Simulation summary

formula & space group & functional & remark & atomic volume [Å³ per atom] \\
\hline
YRh$_2$Ga$_2$C & Fmmm, no. 69 & r²SCAN & - & 16.7 \\
Y$_2$Mn$_2$CoNiGe$_4$ & C222, no. 21 & HSE06 & doubtful: the cell isn't fully relaxed & 17.4 \\
Li$_3$Au$_3$H$_4$F$_2$ & Cm, no. 8 & LDA & - & 10.6 \\
Mg$_6$AuZn & I4/mmm, no. 139 & BLYP & - & 21.3 \\